First-principles data

A Ga atom (bonded to 3 I, and to O of the surface) of intact adsorbed GaI3 on α-cristobalite SiO2(101) surface with 4.9 single silanol groups per nm² (coverage 0.61 × 10¹⁴ cm⁻²) was studied in r2SCAN ΔSCF on r2SCAN+rVV10 geometries (remark: its lab check passed, but had no case like this; its calibration, in a metal, may not carry over), where its core-level Ga 2p3/2 binding energy (from the vacuum level of the adsorbate-free surface, calibrated to one measured line) equals 1124.18 eV.
rock-salt MgO with 2 Ti in place of Mg and 4 Li in place of Mg in a 16 f.u. cell (lowest-energy config. found, stress = 0, SG C2/m) was studied in HSE06 on r2SCAN+rVV10 geometries (remark: not checked against measurements), where its calculated band gap equals 4.9 eV.